Computed values

formula	space group	system	method	remark	result
β-Ga$_{2}$O$_{3}$	-	pair made of a Ti-for-Ga substitution and a Zn-for-Ga substitution, charge +1, spin 1/2, on the Ga site with 4 O at a mean 1.84 Å and the Ga site with 6 O at a mean 2.00 Å, about C1 symmetry, nucleus: Ti with 6 O at 1.81 to 2.14 Å, part of the defect, 4.65 Å from the atom with the most spin	r²SCAN on HSE06 geometries	transition-metal guests' couplings missed their lab check; in a test radical the isotropic part was over 25% off the all-electron value	isotropic ⁴⁷Ti hyperfine coupling a 0.01 MHz; axial ⁴⁷Ti hyperfine coupling b (A∥ = a + 2b) -0.04 MHz
a single Co adatom on Cu(111) with Ir in a quarter of its top layer	-	-	RPBE	not checked against measurements; the added element's arrangement is assumed	hopping diffusion barrier in the easiest direction 0.648 eV
the reaction Ni(iPr-dad)2* → Ni(iPr-dad)* + iPr-dad* on Ni/Si-terminated NiSi(010) (axes b < a < c)	-	iPr-dad: 1,4-diisopropyl-1,4-diazabutadiene	r²SCAN+rVV10//rev-vdW-DF2	this method puts whole depositions too far uphill; the surface itself rearranges	reaction energy (each species adsorbed separately) -2.85 eV
HfZrO4	Pc	C on O's site next to Mg on Hf's site, polar orthorhombic phase, Hf and Zr in alternate (001) planes, charge -2, on the O site with 2 Hf at 2.04 to 2.14 Å and 1 Zr at 2.17 Å	r2SCAN	such values missed their lab check	initial-state O 1s binding-energy shift from the perfect crystal (one atom 3.2 Å from the defect's centre) -0.41 eV; initial-state O 1s binding-energy shift from the perfect crystal (one atom 3.5 Å from the defect's centre) -0.44 eV; initial-state O 1s binding-energy shift from the perfect crystal (one atom 3.6 Å from the defect's centre) -0.24 eV; initial-state O 1s binding-energy shift from the perfect crystal (one atom 3.8 Å from the defect's centre) 0.03 eV
Pd$_{2}$Si	P$\bar{6}$2m, no. 189	Ta interstitial	r2SCAN	not checked against measurements	solution energy (against bulk Ta) 1.41 eV
clean C54-TiSi$_{2}$(001) slab	-	Cl atom (bonded to Ti of the surface; one of 3 alike) of reacted GaCl3 (split into Ga (on Si) and 3 × Cl (on Ti)), adsorption density 0.64 nm⁻²	PBEsol ΔSCF on r²SCAN+rVV10 geometries	its lab check passed, but had no case like this; the thin slab distorts; the surface is metastable, as it has a lower form; other products may be lower	core-level Cl 2p3/2 binding energy (from the Fermi level, calibrated to one measured line) 198.40 eV
m-HfO$_{2}$(001) between two TaN(001) contacts	-	O vacancy (1.9 Å into the monoclinic HfO2(001) from the electrode's outer plane; nearest its centre are N at 0.8 Å, Hf at 1.5 Å and Ta at 2.1 Å) in a stack	PBEsol on r²SCAN geometries	atoms' shifts narrowly missed their lab check; one small model of the interface; the stack has a lower, rebuilt form; atoms move off their sites	initial-state N 1s binding-energy shift caused by the defect (one atom 0.8 Å from the defect's centre) -0.86 eV; initial-state Hf 4f binding-energy shift caused by the defect (one atom 1.5 Å from the defect's centre) 0.27 eV; initial-state Ta 4f binding-energy shift caused by the defect (one atom 2.1 Å from the defect's centre) -0.36 eV; initial-state O 1s binding-energy shift caused by the defect (one atom 2.5 Å from the defect's centre) -0.08 eV; initial-state Hf 4f binding-energy shift caused by the defect (one atom 2.6 Å from the defect's centre) -0.42 eV; initial-state O 1s binding-energy shift caused by the defect (one atom 2.8 Å from the defect's centre) 0.00 eV
Cd-doped wurtzite ZnO with Cd on 25% of cation sites	-	(0001) monodomain film, in-plane biaxial strain 0%, a single quasi-random Zn$_{36}$Cd$_{12}$O$_{48}$ configuration	r²SCAN+rVV10	-	clamped-ion piezoelectric constant e33 -0.66 C/m²; internal-strain part of the piezoelectric constant e33 2.12 C/m²; clamped-ion elastic constant C33 281 GPa
the gas-phase dissociation BCl3(thf) → BCl3 + THF	-	thf: tetrahydrofuran	CCSD(T)//ωB97X-D3(BJ)	not checked against measurements	bond dissociation energy at 0 K 0.81 eV
reaction Ru(CH3)Cp(CO)2* → Ru(CH3)Cp(CO)* + CO* on Ru(0001) precovered with 1.9 (Cp) per nm²	-	cell cross-section 1.59 nm^2	optB88-vdW//rev-vdW-DF2	the same calculation in rev-vdW-DF2 missed its lab check on clean surfaces' barriers; the clean surface's value is doubtful	energy of the transition state less that on the clean surface, both relative to the gas 0.02 eV
Ge-doped GaSb (F-43m, 2.7×10²⁰ cm⁻³, 1.56% of Sb sites substituted)	-	periodic dopant array, charge state q = 0, cell fixed to the undoped r2SCAN+rVV10 lattice, no SOC	LAK on r²SCAN geometries	not checked against measurements	energy of the conduction valley at L relative to the band edge (undoped host) 0.129 eV; change on doping in the energy of the conduction valley at L relative to the band edge 0.006 eV; energy of the conduction valley at 0.81 of the way from Γ to X relative to the band edge (undoped host) 0.464 eV; change on doping in the energy of the conduction valley at 0.81 of the way from Γ to X relative to the band edge 0.010 eV
a-InGaZnO$_{4}$	-	H atom (neighbours Ga at 1.68 Å (which has 4 O), Zn at 1.75 Å (3 O); nearest O at 2.52 and 2.63 Å) at an O vacancy holding one H (charge -1; as H on metal; the missing O was bonded to 1 In, 2 Ga and 1 Zn; nearest metals Zn at 1.9 Å, Ga at 1.9 Å, In at 2.5 Å, Ga at 2.9 Å and Ga at 3.1 Å)	r2SCAN	such values missed their lab check, which had only other elements; a learned potential made the glass; it may ionize in a larger cell; metals trap two of the electrons, and in HSE06 such forms are almost never as stable as charge +1; includes a lasting rearrangement of the glass	quadrupole coupling C_Q of ²H 0.077 MHz; field-gradient asymmetry η 0.23
amorphous SiO$_{2}$ after drying, with 1.4 free OH/nm² and exposed, strained Si centers	-	N atom (in C9H17N2Zr; bonded to 2 C and Zr; N-C 1.44 to 1.46 Å, N-Zr 2.05 Å) of reacted ZrCp(NMe2)3 (split into C9H17N2Zr (on O) and C2H6N (on Si)), adsorption density 0.69 nm⁻²	r²SCAN ΔSCF on r²SCAN+rVV10 geometries	not checked against measurements; one small patch, and a learned potential made the glass; the surface is metastable, as it has a lower form; other products may be lower	core-level N 1s binding-energy shift (relative to N bonded to 2 C and Zr in gaseous ZrCp(NMe2)3, a mean over 3 such atoms) 0.43 eV; initial-state part of the N 1s shift (relative to N bonded to 2 C and Zr in gaseous ZrCp(NMe2)3, a mean over 3 such atoms) 1.00 eV; final-state (screening) part of the N 1s shift (relative to N bonded to 2 C and Zr in gaseous ZrCp(NMe2)3, a mean over 3 such atoms) -0.57 eV
amorphous mixed oxide of indium, gallium and zinc in the atomic proportions 4:1:1	-	O atom (bonded to 3 In and 1 Ga; 3.84 Å from the defect) at interstitial H (charge -1; as a hydroxyl; nearest metals In at 2.6 Å, In at 2.7 Å, In at 2.7 Å, In at 2.7 Å and In at 2.7 Å)	LAK on r²SCAN geometries	such values missed their lab check; a learned potential made the glass; the structure isn't a minimum in HSE06; it may ionize in a larger cell; metals trap two of the electrons, and in HSE06 such forms are almost never as stable as charge +1	quadrupole coupling C_Q of ¹⁷O 3.20 MHz
gaseous SnCl2(C2H4)	-	name: dichloro(ethylene)tin	G0W0@ωB97X-D3(BJ)//ωB97X-D3(BJ)	not checked against measurements	binding energy of occupied level 14 (counted from the highest, with levels of like energy grouped) 25.5 eV
polar Pca2_1 Hf$_{0.5}$Zr$_{0.5}$O$_{2}$(001) slab between the Ti faces of two TiN(111) electrodes shorted together	-	8 cation planes thick, ordered alloy, rock-salt TiN strained to fit the film, abrupt single-domain model, polarization counted from cubic fluorite, with 1/2 O added and 1/2 H added for each outermost cation at its top interface, polarized away from the top interface	PBEsol on r²SCAN+rVV10 geometries	not checked against measurements; the film became distorted at an interface; the reference film became distorted at an interface; includes any change in the interface's reconstruction	energy change from the stoichiometric interface (relative to O2 and H2 at 0 K, uncorrected) -5.57 eV per OH added
HfO$_{2}$:(Sr,W) in the polar Pca2₁ phase, on 3.12% and 3.12% of cation sites respectively	-	zero stress, single Hf$_{30}$SrWO$_{64}$ SQS, homogeneous polarization switching via the tetragonal phase	r²SCAN+rVV10	not checked against measurements; probably an upper bound; the tetragonal structure is distorted	switching barrier 63.6 meV per formula unit
Cu$_{2}$O	Pn$\bar{3}$m, no. 224	pair made of a Zn-for-Cu substitution and a Zn-for-Cu substitution, most stable configuration of each charge state	r2SCAN	not checked against measurements	lowest principal value of the elastic dipole (positive if it expands the crystal) (charge 0) 0.9 eV; middle principal value of the elastic dipole (positive if it expands the crystal) (charge 0) 1.3 eV; highest principal value of the elastic dipole (positive if it expands the crystal) (charge 0) 4.2 eV
Cl/Ge(100) at a coverage of 6.3 nm⁻² (substrate initially bare with p(2×2) buckled dimers)	-	recoil ejection of GeCl from the surface, 1.28 nm² cell, 0 K, one simulation of a 6.591 eV kick along the outward normal to the whole GeCl unit, which is anchored by 3 Ge-Ge bonds and whose Ge sits 2.03 Å below the top atom	r²SCAN molecular dynamics	-	gain in potential energy (at 166.52 fs) 4.69 eV; gain in potential energy (at 202.25 fs) 4.95 eV
ScAl$_{7}$N$_{8}$	Cm, no. 8	K-for-Sc substitution, alloy with an ordered atomic arrangement	DD-RSH-CAM	-	distance from the K atom to its nearest neighbour, N (charge +2) 2.31 Å; displacement of the K atom from the lattice site (charge +2) 0.04 Å; distance from the K atom to its nearest neighbour, N (charge +1) 2.30 Å; displacement of the K atom from the lattice site (charge +1) 0.06 Å; distance from the K atom to its nearest neighbour, N (charge 0) 2.27 Å; displacement of the K atom from the lattice site (charge 0) 0.19 Å
gas-phase reaction Hf(MeCp)2(CH3)2 + SiF(OH)(OSiH3)2 → Hf(OSiF(OSiH3)2)(MeCp)(CH3)2 + MeCpH	-	second reactant: a molecular model of a silanol beside a fluoride; surface modeled: silica; MeCpH: 1-methylcyclopentadiene	transition-state theory with Eckart tunneling on PBE0-D3(BJ)//ωB97X-D3(BJ)	not checked against measurements; part of the path wasn't followed, so the barrier may be higher	log10 of the rate constant in cm³ molecule⁻¹ s⁻¹ (100 °C, high-pressure limit) -23.4; log10 of the rate constant in cm³ molecule⁻¹ s⁻¹ (200 °C, high-pressure limit) -22.3; log10 of the rate constant in cm³ molecule⁻¹ s⁻¹ (300 °C, high-pressure limit) -21.5; log10 of the rate constant in cm³ molecule⁻¹ s⁻¹ (400 °C, high-pressure limit) -20.9
Al vacancy near the interface of Al$_{0.5}$Ga$_{0.5}$N strained in-plane to the GaN(0001) lattice	-	interface 1 (Ga-polar (0001) GaN vs Al$_{0.5}$Ga$_{0.5}$N), 4.1 Å into Al$_{0.5}$Ga$_{0.5}$N, 4 N nearest neighbours	HSE06	one site in one model; this method missed its lab check	isotropic N-14 hyperfine coupling of the atom with the most spin (charge state -2) 34.5 MHz
MgO	-	Pt-for-Mg substitution, charge 0, spin 1, about Oh symmetry, nucleus: O with 5 Mg at 2.02 to 2.12 Å and 1 Pt at 2.23 Å, 2.23 Å from the atom with the most spin, mean of 6 alike	DD-PBE0 on HSE06 geometries	-	isotropic ¹⁷O hyperfine coupling a -38.5 MHz; axial ¹⁷O hyperfine coupling b (A∥ = a + 2b) -9.05 MHz; quadrupole coupling eQVzz/h of ¹⁷O -2.84 MHz; net spin on the atom (in its Voronoi cell) 0.099 electrons
amorphous In-Zn oxide (In:Zn = 1:2)	-	Zn atom (bonded to 4 O; 3.97 Å from the defect) at an O vacancy with one H 2.6 Å away (charge -1; as H on metal; the missing O was bonded to 2 In and 1 Zn; the metals nearest to the vacant site are Zn at 1.7 Å, In at 1.7 Å, In at 1.9 Å, In at 3.2 Å and Zn at 3.7 Å)	LAK on r²SCAN geometries	such values missed their lab check; a learned potential made the glass; metals trap two of the electrons, and in HSE06 such forms are almost never as stable as charge +1	quadrupole coupling C_Q of ⁶⁷Zn 17.2 MHz